Within SevenNet-l3i5 (machine-learned potential), a neutral native tin interstitial in trigonal Zr6PdSn2 [P31m] (27-atom supercell, elemental reference states) is found to have a formation energy of 1.64 eV.
Within mBEEF, a niobium substitutional on tantalum (next to 5 Ta and 3 W) in rhombohedral Ta4W3 [R-3m] (1-in-16 replacement) (remark: doubtful: it includes the strain energy of another functional's geometry) is found to have a substitution energy of -0.03 eV.
Within r2SCAN meta-GGA, the (100) facet of orthorhombic YAgSi [Pnma] (t_film = 14.1 Å) is found to have a N(E) within ~0.2 eV of EF of 0.331 states/eV per atom.
Within r2SCAN+rVV10, a neutral vacant iridium site (site 1 of 5) in orthorhombic Ir5Co7 [Pmm2] (48-atom host supercell, Ir-rich regime) (remark: doubtful: it includes the strain energy of another functional's geometry) is found to have a formation energy of 2.36 eV.